DFT results

[r²SCAN] CuRu4V2Ge (space group No. 123): formation energy from the elements = -0.30 eV per atom
[HSE06] Bi2Sn2Sr7 (space group No. 166): calculated electronic band gap = 1.13 eV
[r²SCAN+rVV10] InBi3Pb3Te8 (space group No. 166), (02-21) slab: surface energy γ = 0.33 J m⁻²
[r²SCAN] SnBrF (space group P21/c), (30-1) surface: surface energy γ = 0.11 J m⁻²
[PBEsol] half-Heusler CuMgSb: B0 = 75 GPa
[r²SCAN, on the structure from B3LYP] Al3CuPt2Ti3Li2 (space group No. 44): electronic contribution to the dielectric constant (r2SCAN) = 23.92
[HSE06] scandium niobate (space group No. 88): mean atomic volume = 11.8 Å3/atom
[r²SCAN] vanadium monosulfide (space group No. 194): maximum local magnetic moment = 2.22 Bohr magnetons, net magnetization = 0.00 T, E(lowest non-FM order) − E(FM) = -354 meV per magnetic atom
[r²SCAN+rVV10] Pb15TiO17 (space group Pmm2): mean atomic volume = 18.6 Å3/atom
[r²SCAN] chromium tetraboride (space group No. 71), (100) slab, spin polarization neglected: surface energy γ = 3.18 J m⁻²
[r²SCAN] Ag2LaCaO4 (space group No. 123), (103) slab (remark: perhaps lowered by a distortion): surface energy γ = 0.47 J m⁻²
[r²SCAN+rVV10] AlInSb2 (space group No. 115), temperature: 300: highest principal lattice thermal conductivity (LTC) at 300 K from an r2SCAN phonon BTE calculation = 16.98 W/mK, κL (avg., isotopically pure, 300 K, r2SCAN-BTE) = 15.83 W/mK, four-phonon (4ph) share of scattering among the phonons responsible for heat transport at 300 K from the Peierls–Boltzmann equation in r2SCAN = 17.5 %, thermal-conductivity-weighted median phonon mean free path at 300 K from r2SCAN BTE calculations = 213.2 nm, κL along a at 300 K (BTE, r2SCAN) = 16.98 W/mK, κL along b at 300 K (r2SCAN, phonon BTE) = 16.98 W/mK